DFT results

| crystal | case | method | shortest hydrogen bond (O-H···N, from the surface's H to the acceptor) [Å] | largest change in Ni-N bond length on adsorption [Å] | largest change in C-N bond length on adsorption [Å] | largest change in C-C bond length on adsorption [Å] |
|---|---|---|---|---|---|---|
| bis(N,N'-diisopropylacetamidinato)nickel adsorbed on α-cristobalite SiO2(101) with 4.9 single silanols per nm² | molecular adsorption, coverage 0.61 nm⁻² | r2SCAN+rVV10 | 1.72 | -0.074 | 0.052 | -0.010 |